Calculated properties

Compound	Symmetry	Functional	Bulk modulus [GPa]
Zn6SiGe2O12	P1	rigid-ion Morse (force field)	129
Gd2Ge2O7	C2/m	SevenNet-0 (machine-learned potential)	118
PtNiF2	R-3m	PET-OMat-S (machine-learned potential)	34
W3Se3S2Te	Cm	PET-OMat-S+D3(BJ) (machine-learned potential)	55